- CsRb$_2$AuO$_2$ (space group Pnnm): DFT-r2SCAN formation energy -1.11 eV per atom